Simulation summary

Crystal  Space group  Theory  Result
K$_3$CrH$_6$  Fm$\bar{3}$m  r2SCAN meta-GGA  CBM effective mass 0.73 m_e
Zr$_2$Ti$_2$C$_3$  C2/m  SevenNet-l3i5 (machine-learned potential)  E$_f$ -0.9 eV per atom